Computed values

* reaction cyclo[CH(SiI2)CHCHCHCH]* → (Cp)* + SiI2* on Si-terminated Mo5Si3(110): optB88-vdW//rev-vdW-DF2 (remark: the same calculation in rev-vdW-DF2 missed its lab check) reaction barrier measured from the adsorbed reactant 0.89 eV
* pristine Pd(111), surface Pd atom (bonded to H and 9 Pd; level with the adsorbate-free surface's top heavy atom; one of 6 alike) beside reacted SiH3(NiPr2) (split into C6H14NSi (on Pd) and 3 × H (on Pd)), 0.95 nm⁻² coverage: r2SCAN ΔSCF on r2SCAN+rVV10 geometries (remark: its lab check passed, but had no case like this; other products may be lower) Pd 3d5/2 core-level binding energy (CLBE, Fermi-level reference, aligned to one measured peak) 335.13 eV, ΔBE(Pd 3d5/2) vs. the substrate peak 0.04 eV, Pd 3d5/2 initial-state shift vs. the substrate line -0.26 eV, Pd 3d5/2 final-state shift vs. the substrate line 0.30 eV
* alpha-quartz silica, P-Hf pair (PSi–HfSi), charge 0, spin 1/2, about C1 symmetry, nucleus: Si with 4 O at 1.61 to 1.62 Å, 3.04 Å from the atom with the most spin: DD-PBE0 on HSE06 geometries (remark: this charge is never the stable one; the isotropic part lacks core polarization) Si-29 contact hyperfine constant -31.5 MHz, A_dip(²⁹Si) (A∥ = A_iso + 2A_dip) -3.13 MHz
* atomic H adsorbed on Ir(211) precovered with 5.5 H per nm², 1.09 nm² cell: rev-vdW-DF2 shortest H–Ir bond length between adsorbate and surface 1.75 Å
* ferroelectric orthorhombic hafnium oxide, Ta-Sr pair (TaHf–SrHf), charge 0, spin 1/2, about C1 symmetry, nucleus: Ta with 7 O at 1.85 to 2.27 Å, part of the defect, 3.71 Å from the atom with the most spin: DD-PBE0 on HSE06 geometries (remark: transition-metal guests' couplings missed their lab check; this charge is never the stable one; the PAW potential made test molecules' isotropic parts too large; the electron may be partly the host's own; the isotropic part lacks core polarization) isotropic hyperfine coupling constant of ¹⁸¹Ta -0.34 MHz
* polar orthorhombic (Pca21) ZrO2 with Se on 3.12% of the anion sites, stress-free, Zr32O62Se2 cell: PBEsol (remark: not checked against measurements) cell length a 5.294 Å, b-axis lattice parameter 5.095 Å, c-axis lattice constant 5.093 Å
* polar orthorhombic (Pca21) HfO2 with Ca on 6.25% of the cation sites and compensating vacancies on 3.12% of the O sites, (111) film at 0% biaxial strain, one quasi-random Hf30Ca2O62 cell, uniform polarization reversal with oxygen crossing the cation planes, through Pbcm: r2SCAN (remark: the same calculation in r2SCAN+rVV10 missed its lab check; real films switch at far lower fields) intrinsic coercive field for forward switching, from the steepest slope of the energy path 20.6 MV/cm, intrinsic coercive field from the maximum slope of the switching path, backward 19.8 MV/cm
* clean (0001) surface of β-Si3N4, Al atom (bonded to 3 C, and to N of the surface) of intact adsorbed AlEt3, 0.67 nm⁻² coverage: r2SCAN+rVV10 (remark: the surface is metastable, as it has a lower form; at best metastable, as a reacted form is lower) shortest Al–C bond length 1.95 Å, length of the longest aluminum–carbon bond 2.29 Å, bond length between adsorbate Al and surface N 1.86 Å, vertical distance above the highest heavy atom of the adsorbate-free surface 1.6 Å